First-principles data

Q: What does r²SCAN on r²SCAN+rVV10 geometries give for an N atom (in C11H24HfN3; bonded to 2 C and Hf, and to Hf of the surface) of reacted HfCp(NMe2)3 (turned into C11H24HfN3 (with H from the slab, on Hf and O)) on hydroxylated m-HfO₂(001) at a bridging OH coverage of 7.6 nm⁻² (coverage 0.95 per nm²) (remark: other products may be lower)?
A: The Bader atomic charge q(N) in the electronic ground state is -1.28 e, the q_Bader(N) with the core hole (hole charge included) is -1.20 e and the extra electrons in the adsorbate's Bader volumes with the core hole relative to the ground state (overestimate of charge transfer) is 0.18.

Q: What does r²SCAN on r²SCAN+rVV10 geometries give for an N atom (bonded to 2 H and N) of intact adsorbed N2H4 on pristine GaAs(110) (coverage 0.74 per nm²)?
A: The Bader atomic charge q(N) in the electronic ground state is -0.76 e, the q_Bader(N) with the core hole (hole charge included) is -0.90 e and the extra electrons in the adsorbate's Bader volumes with the core hole relative to the ground state (overestimate of charge transfer) is 0.26.

Task: estimate the r²SCAN on r²SCAN+rVV10 geometries result for a surface N atom (bonded to 2 Si, and to W of the adsorbate; level with the adsorbate-free surface's top heavy atom; one of 2 alike) beside reacted WF6 (split into F4W (on N) and 2 × F (on Si)) on clean β-Si₃N₄(101̄0) surface (coverage 0.76 per nm²) (remark: other products may be lower; less sure, as electrons probably drifted into a level that the hole pulls down).
Answer: q_Bader(N) with the core hole (hole charge included) -1.57 e

Q: What does r2SCAN give for interstitial Ag in wurtzite GaN (P63mc) (charge +1, atom: N with 3 Ga at 1.87 to 1.95 Å and 1 Ag at 2.06 Å, 2.1 Å from the defect)?
A: The ground-state q_Bader(N) is -1.53 e and the change in N Bader charge relative to the perfect crystal is 0.08 e.

Q: What does r²SCAN on r²SCAN+rVV10 geometries give for a surface N atom (bonded to 4 Al; 0.1 Å below the adsorbate-free surface's top heavy atom) beside reacted TaCl5 (split into Cl4Ta (on Al and N) and Cl (on Al)) on pristine AlN(101̄0) (coverage 1.08 per nm²) (remark: other products may be lower)?
A: The Bader atomic charge q(N) in the electronic ground state is -2.38 e and the q_Bader(N) with the core hole (hole charge included) is -1.75 e.